* PbS (space group Cmcm): mBEEF strong-absorption edge at α = 10 × 10⁴ cm⁻¹ 2.053 eV, 589 nm reflectivity 41.57 %, index of refraction at 589 nm 4.556, index of refraction at 193 nm 1.096, k at 193 nm 1.912; vs experiment: PbS (Fm-3m): refractive index 4 (at 1000 nm)
* LuRu2GeSi (space group I4mm), lattice parameters set to LaRu2GeSi values: MVS near-Fermi-level density of states (DOS, window half-width ≈ 0.2 eV) 0.515 states/eV per atom
* ordered Mg0.25Hg0.5Zn0.25Te (space group R3m), ordered R3m structure with 20% unlike-atom pairs: PBEsol+D3 (remark: doubtful: it includes the strain energy of another functional's geometry) total energy minus that of the R3m configuration in which 40% of pairs are unlike -0.213 meV atom⁻¹
* Rb2AgLaCl6 (space group Fm-3m), (110) plane strained biaxially by -1.5%: PET-MAD-S 1.6 (machine-learned potential) energy difference ΔE with respect to the unstrained lattice 1.349 meV atom⁻¹, average in-plane normal stress (+ tensile, − compressive) -0.476 GPa
* La6C2BiSb (space group Fm-3m): MACE-MPA-0 (machine-learned potential) K0 55 GPa
* AuPbBi (space group P3m1), lattice parameters set to AuSnBi values: PBEsol average nearest-neighbor distance 2.811 Å, average nearest-neighbor distance at the 3-coordinate Pb site 2.834 Å
* AgPSe2 (space group R-3m): r²SCAN ΔEf 0.06 eV per atom
* C5H6N2O5 (space group P-1): rVV10 hole effective mass (harmonic mean over directions) 2.189 m₀
* MnNi6Al (space group P4/mmm): PBEsol volume 10.8 Å³ per atom
* La3Au2 (space group I4/mmm): PBEsol C33 53.11 GPa, C44 21.36 GPa, ν_VRH 0.316, longitudinal sound speed in the polycrystalline material 2.735 km s⁻¹, polycrystalline shear wave velocity 1.420 km s⁻¹, θD from elastic constants 157.6 K
* Fe2PtAl3 (space group P4/mmm): PET-OMat-S (machine-learned potential) volume 12.7 Å³ per atom
* YGaGe (space group P6_3/mmc): HSE06 lowest zone-centre optic mode frequency (negative when imaginary) -68.94 cm^-1